compound & space group & method & result \\
\hline
Ba3B6O11F2 & P21 & r²SCAN & highest longitudinal piezoelectric constant e 0.19 C/m²; effective d33 along the optimum direction 2.1 pC/N; largest shear component of the piezoelectric strain tensor 5.6 pC/N; unsigned hydrostatic piezo coefficient dh 0.5 pC/N; max. longitudinal piezo voltage constant g 26.5 mV m/N; maximum k_t² 0.3 % \\
Ag2MgGeS4 & #31 & r²SCAN & highest longitudinal piezoelectric constant e 0.39 C/m²; effective d33 along the optimum direction 7.5 pC/N; largest shear component of the piezoelectric strain tensor 15.1 pC/N; unsigned hydrostatic piezo coefficient dh 0.5 pC/N; max. longitudinal piezo voltage constant g 98.2 mV m/N; maximum k_t² 2.0 % \\
ZnBeO2 & #122 & r²SCAN & highest longitudinal piezoelectric constant e 0.65 C/m²; effective d33 along the optimum direction 2.6 pC/N; largest shear component of the piezoelectric strain tensor 5.7 pC/N; unsigned hydrostatic piezo coefficient dh 0.0 pC/N; max. longitudinal piezo voltage constant g 34.0 mV m/N; maximum k_t² 1.6 % \\
Ga2S3 & Cm & r²SCAN+rVV10 and r²SCAN & highest longitudinal piezoelectric constant e 0.36 C/m²; effective d33 along the optimum direction 7.5 pC/N; largest shear component of the piezoelectric strain tensor 14.8 pC/N; unsigned hydrostatic piezo coefficient dh 2.9 pC/N; max. longitudinal piezo voltage constant g 113 mV m/N; maximum k_t² 3.2 % \\
Sr3GeO5 & #215 & r²SCAN & highest longitudinal piezoelectric constant e 0.85 C/m²; effective d33 along the optimum direction 8.7 pC/N; largest shear component of the piezoelectric strain tensor 15.2 pC/N; unsigned hydrostatic piezo coefficient dh 0.0 pC/N; max. longitudinal piezo voltage constant g 84.0 mV m/N; maximum k_t² 4.7 % \\
ordered AuSe0.5S0.5 & #8 & r²SCAN+rVV10 and r²SCAN & highest longitudinal piezoelectric constant e 0.28 C/m²; effective d33 along the optimum direction 12.7 pC/N; largest shear component of the piezoelectric strain tensor 27.4 pC/N; unsigned hydrostatic piezo coefficient dh 8.4 pC/N; max. longitudinal piezo voltage constant g 121 mV m/N; maximum k_t² 2.2 % \\
LiMnO4·3H2O & #186 & r²SCAN+rVV10 and r²SCAN & highest longitudinal piezoelectric constant e 0.04 C/m²; effective d33 along the optimum direction 1.5 pC/N; largest shear component of the piezoelectric strain tensor 4.6 pC/N; max. longitudinal piezo voltage constant g 28.3 mV m/N; maximum k_t² 0.1 %; maximum thickness-shear electromechanical coupling coefficient k² 0.5 % \\
BaCaMgP2 & #36 & r²SCAN+rVV10 and r²SCAN & highest longitudinal piezoelectric constant e 0.69 C/m²; effective d33 along the optimum direction 15.1 pC/N; largest shear component of the piezoelectric strain tensor 22.1 pC/N; unsigned hydrostatic piezo coefficient dh 5.5 pC/N; max. longitudinal piezo voltage constant g 88.3 mV m/N; maximum k_t² 4.5 % \\
GeO2 & #119 & r²SCAN & highest longitudinal piezoelectric constant e 0.20 C/m²; effective d33 along the optimum direction 4.7 pC/N; largest shear component of the piezoelectric strain tensor 9.7 pC/N; unsigned hydrostatic piezo coefficient dh 0.0 pC/N; max. longitudinal piezo voltage constant g 111 mV m/N; maximum k_t² 1.7 % \\
Hf3GeO8 & #215 & r²SCAN & highest longitudinal piezoelectric constant e 0.94 C/m²; effective d33 along the optimum direction 5.5 pC/N; largest shear component of the piezoelectric strain tensor 9.5 pC/N; unsigned hydrostatic piezo coefficient dh 0.0 pC/N; max. longitudinal piezo voltage constant g 30.2 mV m/N; maximum k_t² 1.4 % \\
SrLaMnSnO6 & P1 & r²SCAN+U and HSE06 & highest longitudinal piezoelectric constant e 0.46 C/m²; effective d33 along the optimum direction 2.2 pC/N; largest shear component of the piezoelectric strain tensor 3.2 pC/N; unsigned hydrostatic piezo coefficient dh 1.1 pC/N; max. longitudinal piezo voltage constant g 12.8 mV m/N; maximum k_t² 0.5 % \\
ScInCrF6 & #5 & r²SCAN+U and HSE06 & highest longitudinal piezoelectric constant e 0.50 C/m²; effective d33 along the optimum direction 14.0 pC/N; largest shear component of the piezoelectric strain tensor 31.6 pC/N; unsigned hydrostatic piezo coefficient dh 13.0 pC/N; max. longitudinal piezo voltage constant g 150 mV m/N; maximum k_t² 6.1 % \\